Calculated properties

| formula | space group | case | theory | remark | result |
|---|---|---|---|---|---|
| wurtzite Al0.67Sc0.33N doped with 8.33% La on the cation sites | - | film orientation (0001), +1% biaxial strain, single quasi-random Al28Sc16La4N48 supercell, mono-domain | PBEsol | the same calculation in r2SCAN+rVV10 missed its lab check | d33,f along the film normal 15.86 pm/V |
| the reaction cyclo[CH(SiI)CHCHCHCH]* → (Cp)* + SiI* on Si-terminated PtSi(011) (axes b < a < c) | - | - | harmonic transition-state theory on RPBE//rev-vdW-DF2 | - | log10(k1/s⁻¹), forward step, T = 200 °C 7.6; log10(k1/s⁻¹), forward step, T = 300 °C 8.7; log10(k1/s⁻¹), forward step, T = 400 °C 9.5; lg(k_rev/s⁻¹) at 300 °C, site-normalised, unit coverages 9.9 |
| O-atom loss on electron ionization of gaseous ZrO2 (products: ZrO⁺ + O + 2 e⁻) | - | - | B2GP-PLYP-D3(BJ)//ωB97X-D3(BJ) | not checked against measurements | minimum energy thermochemically required for the reaction at 0 K 13.29 eV |
| CoCl2(10-14) with one added CoCl2 unit | - | reaction Co(Me2amd)* + Cl* + H(Me2amd)(g) → Co(Me2amd)2* + HCl(g) (Me2amd = N,N'-dimethylacetamidinate) at the added Co atom (originally bonded to 4 Cl), 1.49 nm² cell | HSE06-D3(BJ)//r²SCAN+rVV10 | not checked against measurements; another spin state is close in energy | reaction energy of the ligand's uptake 0.33 eV |
| wurtzite ZnO | P63mc | Cd on Zn's site, neutral, 1e20 defects/cm³, 300 K, relaxation-time approximation | PBEsol (partly with r²SCAN force constants) + T-matrix and Boltzmann transport | the same calculation in r2SCAN missed its lab check | phonon frequency f_50 at 50% of the accumulated κph 1.9 THz; phonon MFP at 50% thermal conductivity accumulation 90 nm |
| gas-phase SiCl(SH) fragmentation yielding SiCl and SH | - | - | PBE0-D3(BJ)//ωB97X-D3(BJ) | not checked against measurements | bond dissociation energy at 0 K 3.63 eV |
| NO on clean Si(100)-p(2×2) with buckled dimers | - | adsorbed as the whole molecule, 0.85 per square nanometre | r²SCAN+rVV10 | this method missed its lab check | adsorption energy E_ads (negative = exothermic) -2.22 eV |
| GaN (gallium nitride) | - | substitutional Ca impurity at the Ga site, charge -1, atom: Ga with 4 N at 1.88 to 1.96 Å, 3.2 Å from the defect | HSE06 ΔSCF on r²SCAN geometries | such values missed their lab check, which had only other elements | ΔEB(Ga 2p) relative to the perfect crystal -0.51 eV |
| reaction Al(iPr-amd)* → Al* + iPr-amd* on Al/Co-terminated CoAl(110) | - | iPr-amd: N,N'-diisopropylacetamidinate | harmonic transition-state theory on optB88-vdW//rev-vdW-DF2 | the same calculation in rev-vdW-DF2 missed its lab check on barriers; the program warned about an electronic state; DFT didn't follow the whole path | log10(k1/s⁻¹), forward step, T = 200 °C -11.0; log10(k1/s⁻¹), forward step, T = 300 °C -7.2; log10(k1/s⁻¹), forward step, T = 400 °C -4.6; lg(k_rev/s⁻¹) at 300 °C, site-normalised, unit coverages 4.7 |
| *O3 → *O2 + *O over Pt(111) | - | - | r²SCAN+rVV10//rev-vdW-DF2 | not checked against measurements | ΔEr (each adsorbed species calculated separately) -1.98 eV |
| t-ZrO2:Cr (P42/nmc) with 12.5% Cr on the cation sublattice and 3.12% charge-compensating V_O on the O sublattice | - | relaxed lattice parameters and positions (zero stress), one Zr28Cr4O62 SQS, no configurational averaging | r²SCAN+rVV10 | the tetragonal cell is distorted, and is tetragonal only on average | mean Born charge of chromium 3.35 e; mean Born charge of zirconium 5.36 e; mean Born charge of oxygen -2.63 e |
| BCl3 adsorbed on dried amorphous SiO2, with strained, exposed Si and 1.4 free OH per nm² | - | coverage 0.69 per nm², intact | r²SCAN+rVV10 | this method missed its lab check; one small patch, and a learned potential made the glass; the surface is metastable, as it has a lower form; at best metastable, as a reacted form is lower in r2SCAN+rVV10 | adsorption energy E_ads (negative = exothermic) -0.55 eV |
| SiHF(ads) → SiH(ads) + F(ads) on Si-terminated tetragonal WSi2(112) | - | - | harmonic transition-state theory on RPBE//rev-vdW-DF2 | the surface itself rearranges | log10(k1/s⁻¹), forward step, T = 200 °C 5.3; log10(k1/s⁻¹), forward step, T = 300 °C 6.5; log10(k1/s⁻¹), forward step, T = 400 °C 7.4; lg(k_rev/s⁻¹) at 300 °C, site-normalised, unit coverages 3.6 |
| SiO2 on a Si(001) substrate (model #3) | - | Si dangling bond (backed by three Si, a centre of the Pb family) near the interface, 0.9 Å into the Si from interface 1, total charge 0, reaction: Si• + H2 → Si-H + H | r²SCAN+rVV10 | one path at one site in one model; the released atom ends up bonded, not free; the same calculation in HSE06 missed its lab check | forward activation energy 1.14 eV; activation energy of the reverse reaction 0.65 eV; reaction energy, ΔE 0.48 eV |
| clean Cu(111) surface | - | tetrakis(dimethylamido)zirconium adsorbed on a full inhibitor layer of butanethiol (bound by BuSH → C4H9S* + ½ H2; 6.1 per nm²), supercell area of 1.48 nm² | transition-state theory on optB88-vdW//r²SCAN+rVV10 | not checked against measurements; with estimated vibrations | log10 of the rate coefficient for molecular desorption in s⁻¹ at 150 °C 12.2 |
| bare W(110) | - | dimethylbis(methylcyclopentadienyl)hafnium adsorbed on a full inhibitor layer of aniline (bound by aniline → C6H6N* + ½ H2; 2.0 per nm²), less one molecule per cell,, 1.48 nm² cell | transition-state theory on r²SCAN+rVV10 | not checked against measurements; with estimated vibrations | activation energy for molecular desorption from the Arrhenius equation at 250 °C 1.69 eV; log10 of the pre-exponential for desorption of the adsorbed molecule without reaction, in s⁻¹, at 250 °C 20.1; log10 of the rate coefficient for molecular desorption in s⁻¹ at 150 °C 0.1; log10 of the rate coefficient for molecular desorption in s⁻¹ at 250 °C 3.9; log10 of the rate coefficient for molecular desorption in s⁻¹ at 350 °C 6.5 |